TiAl (space group #123), freestanding 0.46-nm-thick (111)-oriented thin film, indices of the four-atom cell, 2 atomic layers, 300 K, current along [1-10] / RPBE on rescaled r2SCAN geometries (remark: not checked against measurements; a lower magnetic state may have been missed) / Sharvin conductance per width GSh/W at a Fermi-level offset of -0.2 eV: 3.60 G₀/nm / Sharvin conductance per width GSh/W at a Fermi-level offset of -0.1 eV: 4.18 G₀/nm / Sharvin conductance per width GSh/W at a Fermi-level offset of +0.1 eV: 4.33 G₀/nm / Sharvin conductance per width GSh/W at a Fermi-level offset of +0.2 eV: 4.39 G₀/nm
TiSi2 (space group #70), freestanding 0.62-nm-thick (010)-oriented thin film, with a the shortest axis and c the longest, 9 atomic layers, both faces Si-terminated and cut 0.72 Å above the next Ti layer, 300 K, current along [10-1] / RPBE on rescaled r2SCAN geometries (remark: not checked against measurements) / ballistic conductance per unit width G/W: 3.64 G₀/nm / Sharvin conductance per unit area: 0.453 ×10¹⁵ S/m² / ballistic conductance per unit area normalised by its bulk value: 0.786 / ratio of electrical conductivity to that of the bulk for a common constant relaxation time: 0.441
CoSi (space group #198), freestanding 1.1-nm-thick (100)-oriented thin film, 20 atomic layers, both faces Co/Si-terminated and cut 0.87 Å above the next Co/Si layer, 300 K, current along the more conductive in-plane <100> axis / PBEsol on rescaled r2SCAN geometries (remark: not checked against measurements; functionals differ widely on its moments) / Sharvin conductance per width GSh/W at a Fermi-level offset of -0.2 eV: 4.23 G₀/nm / Sharvin conductance per width GSh/W at a Fermi-level offset of -0.1 eV: 3.16 G₀/nm / Sharvin conductance per width GSh/W at a Fermi-level offset of +0.1 eV: 4.39 G₀/nm / Sharvin conductance per width GSh/W at a Fermi-level offset of +0.2 eV: 3.90 G₀/nm
MoSi2 (space group #139), freestanding 1.17-nm-thick (001)-oriented thin film, 9 atomic layers, both faces Si-terminated and cut 1.29 Å above the next Mo layer, with 9.7 Cl atoms/nm² adsorbed in an ordered layer on the top face, 300 K, current along [010] / DFT (r2SCAN) (remark: not checked against measurements; the adsorbed atoms are so close that they probably repel and overlap) / Sharvin conductance per width GSh/W at a Fermi-level offset of -0.2 eV: 6.01 G₀/nm / Sharvin conductance per width GSh/W at a Fermi-level offset of -0.1 eV: 5.37 G₀/nm / Sharvin conductance per width GSh/W at a Fermi-level offset of +0.1 eV: 5.22 G₀/nm / Sharvin conductance per width GSh/W at a Fermi-level offset of +0.2 eV: 5.29 G₀/nm
Al3Sc (space group #221), freestanding 0.61-nm-thick (100)-oriented thin film, 3 atomic layers, both faces Al-terminated, with 6 O atoms/nm² adsorbed in an ordered layer on the top face, 300 K, current along [010] / RPBE on rescaled r2SCAN geometries (remark: not checked against measurements) / ballistic conductance per unit width G/W: 4.60 G₀/nm / Sharvin conductance per unit area: 0.574 ×10¹⁵ S/m² / ballistic conductance per unit area normalised by its bulk value: 1.00 / ratio of electrical conductivity to that of the bulk for a common constant relaxation time: 0.741 / ballistic conductance ratio G/G_clean (same crystallographic direction): 0.813
Cu (space group #225), freestanding 0.89-nm-thick (100)-oriented thin film, 5 atomic layers, 300 K, current along [001] / PBEsol on rescaled r2SCAN geometries (remark: not checked against measurements) / Sharvin conductance per width GSh/W at a Fermi-level offset of -0.2 eV: 11.1 G₀/nm / Sharvin conductance per width GSh/W at a Fermi-level offset of -0.1 eV: 11.3 G₀/nm / Sharvin conductance per width GSh/W at a Fermi-level offset of +0.1 eV: 12.5 G₀/nm / Sharvin conductance per width GSh/W at a Fermi-level offset of +0.2 eV: 13.0 G₀/nm
NiSi2 (space group #225), freestanding 0.31-nm-thick (111)-oriented thin film, 3 atomic layers, both faces Si-terminated and cut 0.78 Å above the next Ni layer, 300 K, current along [10-1] / DFT (r2SCAN) (remark: not checked against measurements) / Sharvin conductance per width GSh/W at a Fermi-level offset of -0.2 eV: 2.81 G₀/nm / Sharvin conductance per width GSh/W at a Fermi-level offset of -0.1 eV: 3.62 G₀/nm / Sharvin conductance per width GSh/W at a Fermi-level offset of +0.1 eV: 4.55 G₀/nm / Sharvin conductance per width GSh/W at a Fermi-level offset of +0.2 eV: 4.45 G₀/nm
Ir (space group #225), freestanding 1.78-nm-thick (111)-oriented thin film, 8 atomic layers, with 7.8 H atoms/nm² adsorbed in an ordered layer on the top face, 300 K, current along [10-1] / DFT (r2SCAN) (remark: not checked against measurements) / Sharvin conductance per width GSh/W at a Fermi-level offset of -0.2 eV: 33.4 G₀/nm / Sharvin conductance per width GSh/W at a Fermi-level offset of -0.1 eV: 32.9 G₀/nm / Sharvin conductance per width GSh/W at a Fermi-level offset of +0.1 eV: 31.4 G₀/nm / Sharvin conductance per width GSh/W at a Fermi-level offset of +0.2 eV: 33.6 G₀/nm
Rh (space group #225), freestanding 0.22-nm-thick (111)-oriented thin film, 1 atomic layer, 300 K, current along [1-21] / PBEsol on rescaled r2SCAN geometries (remark: not checked against measurements) / Sharvin conductance per width GSh/W at a Fermi-level offset of -0.2 eV: 9.43 G₀/nm / Sharvin conductance per width GSh/W at a Fermi-level offset of -0.1 eV: 9.39 G₀/nm / Sharvin conductance per width GSh/W at a Fermi-level offset of +0.1 eV: 9.51 G₀/nm / Sharvin conductance per width GSh/W at a Fermi-level offset of +0.2 eV: 8.89 G₀/nm
NiAl (space group #221), freestanding 3-nm-thick (100)-oriented thin film, 21 atomic layers, both faces Al-terminated, 300 K, current along [011] / RPBE on rescaled r2SCAN geometries (remark: not checked against measurements) / ballistic conductance per unit width G/W: 38.9 G₀/nm / Sharvin conductance per unit area: 0.984 ×10¹⁵ S/m² / ballistic conductance per unit area normalised by its bulk value: 0.987 / ratio of electrical conductivity to that of the bulk for a common constant relaxation time: 0.968
Al (space group Fm-3m), free-standing 1.15 nm thick (111) film, 5 atomic layers, with 7.3 O atoms/nm² adsorbed in an ordered layer on the top face, 300 K, current along [10-1] / DFT (r2SCAN) (remark: not checked against measurements) / ballistic conductance per unit width G/W: 12.4 G₀/nm / Sharvin conductance per unit area: 0.833 ×10¹⁵ S/m² / ballistic conductance per unit area normalised by its bulk value: 0.607 / ratio of electrical conductivity to that of the bulk for a common constant relaxation time: 0.349 / ballistic conductance ratio G/G_clean (same crystallographic direction): 0.603
MoP (space group #187), freestanding 0.56-nm-thick (10-10)-oriented thin film, 4 atomic layers, unlike faces with the top one P-terminated, 300 K, current along [0001] / PBEsol + non-self-consistent spin-orbit coupling on rescaled r2SCAN geometries (remark: not checked against measurements) / Sharvin conductance per width GSh/W at a Fermi-level offset of -0.2 eV: 7.07 G₀/nm / Sharvin conductance per width GSh/W at a Fermi-level offset of -0.1 eV: 6.09 G₀/nm / Sharvin conductance per width GSh/W at a Fermi-level offset of +0.1 eV: 4.65 G₀/nm / Sharvin conductance per width GSh/W at a Fermi-level offset of +0.2 eV: 4.97 G₀/nm
Mo (space group Im-3m), free-standing 1.37 nm thick (111) film, 15 atomic layers, 300 K, current along [10-1] / RPBE on rescaled r2SCAN geometries (remark: not checked against measurements) / ballistic conductance per unit width G/W: 9.08 G₀/nm / Sharvin conductance per unit area: 0.512 ×10¹⁵ S/m² / ballistic conductance per unit area normalised by its bulk value: 0.438 / ratio of electrical conductivity to that of the bulk for a common constant relaxation time: 0.145
RhAl (space group #221), freestanding 0.84-nm-thick (110)-oriented thin film, 4 atomic layers, 300 K, current along [1-10] / PBEsol on rescaled r2SCAN geometries (remark: not checked against measurements) / ballistic conductance per unit width G/W: 4.75 G₀/nm / Sharvin conductance per unit area: 0.438 ×10¹⁵ S/m² / ballistic conductance per unit area normalised by its bulk value: 1.04 / ratio of electrical conductivity to that of the bulk for a common constant relaxation time: 0.815
Nb (space group #229), freestanding 1.15-nm-thick (111)-oriented thin film, 12 atomic layers, 300 K, current along [1-21] / DFT (r2SCAN) (remark: not checked against measurements; magnetic here, unlike the bulk, perhaps spuriously; functionals differ widely on its moments) / Sharvin conductance per width GSh/W at a Fermi-level offset of -0.2 eV: 10.6 G₀/nm / Sharvin conductance per width GSh/W at a Fermi-level offset of -0.1 eV: 5.86 G₀/nm / Sharvin conductance per width GSh/W at a Fermi-level offset of +0.1 eV: 6.08 G₀/nm / Sharvin conductance per width GSh/W at a Fermi-level offset of +0.2 eV: 6.86 G₀/nm
Co (space group #225), freestanding 1.2-nm-thick (111)-oriented thin film, 6 atomic layers, 300 K, current along [10-1] / r2SCAN on rescaled PBEsol geometries (remark: not checked against measurements) / Sharvin conductance per width GSh/W at a Fermi-level offset of -0.2 eV: 18.5 G₀/nm / Sharvin conductance per width GSh/W at a Fermi-level offset of -0.1 eV: 19.0 G₀/nm / Sharvin conductance per width GSh/W at a Fermi-level offset of +0.1 eV: 18.6 G₀/nm / Sharvin conductance per width GSh/W at a Fermi-level offset of +0.2 eV: 18.3 G₀/nm
PtAl (space group #198), freestanding 2.19-nm-thick (100)-oriented thin film, 18 atomic layers, both faces Al/Pt-terminated and cut 0.92 Å above the next Al/Pt layer, 300 K, current along the more conductive in-plane <100> axis / PBEsol + non-self-consistent spin-orbit coupling on rescaled r2SCAN geometries (remark: not checked against measurements) / Sharvin conductance per width GSh/W at a Fermi-level offset of -0.2 eV: 6.86 G₀/nm / Sharvin conductance per width GSh/W at a Fermi-level offset of -0.1 eV: 5.76 G₀/nm / Sharvin conductance per width GSh/W at a Fermi-level offset of +0.1 eV: 5.29 G₀/nm / Sharvin conductance per width GSh/W at a Fermi-level offset of +0.2 eV: 6.21 G₀/nm
CoAl (space group Pm-3m), free-standing 1.8 nm thick (110) film, 9 atomic layers, 300 K, current along [1-10] / r2SCAN on rescaled PBEsol geometries (remark: not checked against measurements) / Sharvin conductance per width GSh/W at a Fermi-level offset of -0.2 eV: 10.2 G₀/nm / Sharvin conductance per width GSh/W at a Fermi-level offset of -0.1 eV: 9.11 G₀/nm / Sharvin conductance per width GSh/W at a Fermi-level offset of +0.1 eV: 7.85 G₀/nm / Sharvin conductance per width GSh/W at a Fermi-level offset of +0.2 eV: 9.92 G₀/nm
Pt (space group #225), freestanding 2.26-nm-thick (111)-oriented thin film, 10 atomic layers, 300 K, current along [10-1] / RPBE on rescaled PBEsol geometries (remark: not checked against measurements) / ballistic conductance per unit width G/W: 52.7 G₀/nm / Sharvin conductance per unit area: 1.77 ×10¹⁵ S/m² / ballistic conductance per unit area normalised by its bulk value: 0.882 / ratio of electrical conductivity to that of the bulk for a common constant relaxation time: 0.704
IrAl (space group #221), freestanding 1.06-nm-thick (110)-oriented thin film, 5 atomic layers, with 7.9 H atoms/nm² adsorbed in an ordered layer on the top face, 300 K, current along [001] / RPBE on rescaled r2SCAN geometries (remark: not checked against measurements) / ballistic conductance per unit width G/W: 8.48 G₀/nm / Sharvin conductance per unit area: 0.613 ×10¹⁵ S/m² / ballistic conductance per unit area normalised by its bulk value: 1.78 / ratio of electrical conductivity to that of the bulk for a common constant relaxation time: 1.72 / ballistic conductance ratio G/G_clean (same crystallographic direction): 0.790
NiSi (space group #62), freestanding 3.06-nm-thick (001)-oriented thin film, 44 atomic layers, both faces Si-terminated and cut 0.59 Å above the next Ni layer, 300 K, current along [010] / DFT (r2SCAN) (remark: not checked against measurements; a slightly lower magnetic state may exist) / ballistic conductance per unit width G/W: 20.2 G₀/nm / Sharvin conductance per unit area: 0.510 ×10¹⁵ S/m² / ballistic conductance per unit area normalised by its bulk value: 0.901 / ratio of electrical conductivity to that of the bulk for a common constant relaxation time: 0.777
W (space group #229), freestanding 0.67-nm-thick (110)-oriented thin film, 3 atomic layers, with 7 Cl atoms/nm² adsorbed in an ordered layer on the top face, 300 K, current along [001] / PBEsol + non-self-consistent spin-orbit coupling on rescaled r2SCAN geometries (remark: not checked against measurements; the adsorbed atoms are so close that they probably repel and overlap) / ballistic conductance per unit width G/W: 7.36 G₀/nm / Sharvin conductance per unit area: 0.852 ×10¹⁵ S/m² / ballistic conductance per unit area normalised by its bulk value: 0.957 / ratio of electrical conductivity to that of the bulk for a common constant relaxation time: 0.587 / ballistic conductance ratio G/G_clean (same crystallographic direction): 0.649
Al3Ti (space group #139), freestanding 0.69-nm-thick (112)-oriented thin film, D022 structure, 3 atomic layers, 300 K, current along [1-10] / RPBE on rescaled r2SCAN geometries (remark: not checked against measurements; functionals differ widely on its moments) / Sharvin conductance per width GSh/W at a Fermi-level offset of -0.2 eV: 4.86 G₀/nm / Sharvin conductance per width GSh/W at a Fermi-level offset of -0.1 eV: 4.03 G₀/nm / Sharvin conductance per width GSh/W at a Fermi-level offset of +0.1 eV: 4.00 G₀/nm / Sharvin conductance per width GSh/W at a Fermi-level offset of +0.2 eV: 3.44 G₀/nm
CoSi2 (space group #225), freestanding 0.75-nm-thick (110)-oriented thin film, 4 atomic layers, with 5 N atoms/nm² adsorbed in an ordered layer on the top face, 300 K, current along [001] / RPBE on rescaled r2SCAN geometries (remark: not checked against measurements) / Sharvin conductance per width GSh/W at a Fermi-level offset of -0.2 eV: 4.36 G₀/nm / Sharvin conductance per width GSh/W at a Fermi-level offset of -0.1 eV: 4.96 G₀/nm / Sharvin conductance per width GSh/W at a Fermi-level offset of +0.1 eV: 4.47 G₀/nm / Sharvin conductance per width GSh/W at a Fermi-level offset of +0.2 eV: 4.27 G₀/nm